Calculated properties

1. wurtzite AlN in P63mc, No. 186, C–Zr complex (C(N)–Zr(Al)), charge -1, spin 1/2, about Cs symmetry, nucleus: Al with 4 N at 1.84 to 1.90 Å, 3.22 Å from the atom with the most spin, mean of 2 alike: PBEsol on HSE06 geometries (remark: the isotropic part lacks core polarization) ²⁷Al Fermi contact coupling A_iso 57.4 MHz, ²⁷Al anisotropic hyperfine constant b (A∥ = a + 2b) 1.73 MHz